Simulation summary

Compound; System; Functional; Remark; Result
aqueous SnF3-OSn(OH)3 + H3PO4 reaction (Sn–O cleavage, SnO2 cluster model); extra explicit waters: 3, etchant: 1 M, path: new group binds to the metal first; r²SCAN-D4/SMD//B3LYP-D4; "this method missed its lab check; rough, as its top isn't a saddle; the metal has fewer neighbors than in many solids, so may react far more easily than its film; the metal may hold too few waters; ωB97M-V's barriers on metals are below measured ones; forms with a further bridge, which can be much lower, were left out"; "Gibbs energy barrier at 25 °C (largest rise from the reactants or any minimum reached first) 69.3 kJ/mol; log10 of the Eyring rate per bond in s⁻¹ (25 °C, 1 mol/L of etchant) 0.6"
reaction SiH2(SiH3)-SiH3 + F⁻ (Si-Si cleavage, aqueous, Si cluster model); 2 extra explicit H2O, [etchant] = 1 M, associative pathway; LC-ωPBE-D3(BJ)/SMD//B3LYP-D4; "this method missed its lab check; rough, as its top isn't a saddle"; "Gibbs energy barrier at 25 °C (largest rise from the reactants or any minimum reached first) 106.6 kJ/mol; log10 of the Eyring rate per bond in s⁻¹ (25 °C, 1 mol/L of etchant) -5.9"
cleavage of the Si–N bond in the silicon nitride model cluster Si(NHSiH3)(NH2)2-NHSiH3 by aqueous OH⁻ in the presence of N(CH3)4⁺; 3 more waters included explicitly, 1 mol dm⁻³ etchant with its components already associated, proceeds associatively, not by the lowest path found; r²SCAN-D4/SMD//B3LYP-D4; "this method missed its lab check; ωB97M-V's Si-N barriers are far below those from measured etch rates"; Gibbs energy barrier at 25 °C (largest rise from the reactants or any minimum reached first) 49.5 kJ/mol
hydrolysis of the Si–O bond in the SiO2 cluster model Si(OH)F2-OSiH3 by H2O in aqueous solution; 4 additional explicit water molecules, pure water, associative mechanism; PBE0-D3(BJ)/SMD//B3LYP-D4; this method missed its lab check; "Gibbs energy barrier at 25 °C (largest rise from the reactants or any minimum reached first) 42.7 kJ/mol; log10 of the Eyring rate per bond in s⁻¹ (25 °C, in pure water) 5.3"
aqueous-phase attack of the HF2⁻ ion that cleaves the Si–N bond of SiF3-NHSiH3 (a cluster representing silicon nitride); 1 further explicit water, etchant at 1 M, a competing associative pathway, the lowest found being a different one; ωB97M-V/SMD//B3LYP-D4; "this method missed its lab check; rough, as a constrained structure stands in for a saddle; the vibrations don't confirm a saddle; with so few waters the barrier may be far off; ωB97M-V's Si-N barriers are far below those from measured etch rates"; Gibbs energy barrier at 25 °C (largest rise from the reactants or any minimum reached first) 37.0 kJ/mol
the aqueous cleavage of the Si-C bond of Si(OH)3-CH3 (a cluster model of a low-k organosilicate) by acid hydrolysis with H3O⁺; 1 further explicit water, etchant at 1 mol/L, dissociative path; LC-ωPBE-D3(BJ)/SMD//B3LYP-D4; "this method missed its lab check; with so few waters the barrier may be far off"; "Gibbs energy barrier at 25 °C (largest rise from the reactants or any minimum reached first) 162.0 kJ/mol; log10 of the Eyring rate per bond in s⁻¹ (25 °C, 1 mol/L of etchant) -15.6"
NH3-promoted aqueous-phase hydrolysis of the Ge-Si linkage in the GeH2(OH)-SiH3 cluster representing SiGe; with 3 extra water molecules treated explicitly, 1 mol L⁻¹ etchant, direct pathway involving no adduct; r²SCAN-D4/SMD//B3LYP-D4; "this method missed its lab check; ωB97M-V's barriers for Ge and SiGe are far above those from measured etch rates"; "Gibbs energy barrier at 25 °C (largest rise from the reactants or any minimum reached first) 123.0 kJ/mol; log10 of the Eyring rate per bond in s⁻¹ (25 °C, 1 mol/L of etchant) -8.8"
acid hydrolysis of the Ge–N bond by aqueous H3O⁺ in the GeF3-NHGe(OH)3 cluster model of an oxidized germanium nitride surface; 3 extra explicit H2O, [etchant] = 1 M, associative pathway; ωB97M-V/SMD//B3LYP-D4; "this method missed its lab check; probably too high, as the hydronium must stay beside the bond"; "Gibbs energy barrier at 25 °C (largest rise from the reactants or any minimum reached first, even off the path) 54.9 kJ/mol; log10 of the Eyring rate per bond in s⁻¹ (25 °C, 1 mol/L of etchant) 3.2"
Ge(GeH3)3-GeH3 germanium cluster model with its Ge-Ge bond oxidized by H2O2 and F⁻ in aqueous solution; one-step oxidation mechanism, with 3 additional explicit waters, etchant as a preformed complex at 1 M; r²SCAN-D4/SMD//B3LYP-D4; "this method missed its lab check; ωB97M-V's barriers for Ge and SiGe are far above those from measured etch rates"; "Gibbs energy barrier at 25 °C (largest rise from the reactants or any minimum reached first) 121.8 kJ/mol; log10 of the Eyring rate per bond in s⁻¹ (25 °C, 1 mol/L of preassociated etchant) -8.5"
aqueous oxidation of the Si-Sb bond of SiH2(OH)-SbH2 (a cluster model of antimony-doped silicon) by H2O2 with NH3; 3 more explicit waters, c(etchant) = 1 mol/L, etchant preassembled, oxidation in multiple steps; ωB97M-V/C-PCM//B3LYP-D4; this method missed its lab check; "Gibbs energy barrier at 25 °C (largest rise from the reactants or any minimum reached first) 58.6 kJ/mol; log10 of the Eyring rate per bond in s⁻¹ (25 °C, 1 mol/L of preassociated etchant) 2.5"
the aqueous cleavage of the Si-N bond of SiF3-N(SiH3)2 (a cluster model of silicon nitride) by acid hydrolysis with H3O⁺; no further explicit waters, etchant at 1 mol/L, associative path; ωB97M-V/SMD//B3LYP-D4; "this method missed its lab check; with so few waters the barrier may be far off; ωB97M-V's Si-N barriers are far below those from measured etch rates"; "Gibbs energy barrier at 25 °C (largest rise from the reactants or any minimum reached first) 93.8 kJ/mol; log10 of the Eyring rate per bond in s⁻¹ (25 °C, 1 mol/L of etchant) -3.6; log10 of the second-order Eyring rate constant per bond in L mol⁻¹ s⁻¹ (25 °C, dilute limit) -3.6"
aqueous cleavage of the Si-Si bond of SiF2-Si on an edge of a ten-atom cage cut from silicon and capped with H, as on a (100) face (a cluster model of silicon) by acid hydrolysis with H3O⁺; 3 extra explicit H2O, [etchant] = 1 M, associative pathway; ωB97M-V/SMD//B3LYP-D4; "this method missed its lab check; rough, as its top isn't a saddle; probably too high, as the hydronium must stay beside the bond"; "Gibbs energy barrier at 25 °C (largest rise from the reactants or any minimum reached first) 131.5 kJ/mol; log10 of the Eyring rate per bond in s⁻¹ (25 °C, 1 mol/L of etchant) -10.3; log10 of the second-order Eyring rate constant per bond in L mol⁻¹ s⁻¹ (25 °C, dilute limit) -10.3"
Ge(SiH3)2(OH)-SiH3 + HF2⁻ + NH4⁺ reaction (aqueous, Ge-Si cleavage, SiGe cluster model); direct mechanism with no adduct intermediate, 3 additional explicit waters, preformed etchant complex at 1 mol/L; LC-ωPBE-D3(BJ)/SMD//B3LYP-D4; "this method missed its lab check; ωB97M-V's barriers for Ge and SiGe are far above those from measured etch rates"; "Gibbs energy barrier at 25 °C (largest rise from the reactants or any minimum reached first) 170.8 kJ/mol; log10 of the Eyring rate per bond in s⁻¹ (25 °C, 1 mol/L of preassociated etchant) -17.1"
Ge–H hydrolysis of GeH3-H (aqueous, NH3-assisted); with 3 extra water molecules treated explicitly, 1 mol L⁻¹ etchant, direct pathway involving no adduct; LC-ωPBE-D3(BJ)/SMD//B3LYP-D4; "this method missed its lab check; ωB97M-V's barriers for Ge and SiGe are far above those from measured etch rates"; "Gibbs energy barrier at 25 °C (largest rise from the reactants or any minimum reached first) 150.5 kJ/mol; log10 of the Eyring rate per bond in s⁻¹ (25 °C, 1 mol/L of etchant) -13.6"
aqueous scission of the Si-Si bond in SiH2-Si by OH⁻ together with N(CH3)4⁺ on the edge of a 10-atom silicon cage terminated with H, a cluster model of Si (100); with 3 extra water molecules treated explicitly, 1 mol L⁻¹ preassembled etchant, via an associative pathway; PBE0-D3(BJ)/SMD//B3LYP-D4; this method missed its lab check; "Gibbs energy barrier at 25 °C (largest rise from the reactants or any minimum reached first) 45.0 kJ/mol; log10 of the Eyring rate per bond in s⁻¹ (25 °C, 1 mol/L of preassociated etchant) 4.9"